DFT results

1. 4H-carborundum, boron-sulfur pair (B_C–S_C), 4H polytype, charge 0, spin 1/2, on the hexagonal site of C and the quasi-cubic site of C, about C1 symmetry, nucleus: Si with 4 C at 1.88 to 1.90 Å, 2.73 Å from the atom with the most spin: DD-PBE0 on HSE06 geometries (remark: probably depends on the cell's size; the isotropic part lacks core polarization) isotropic ²⁹Si hyperfine coupling a 4.75 MHz, axial ²⁹Si hyperfine coupling b (A∥ = a + 2b) -2.29 MHz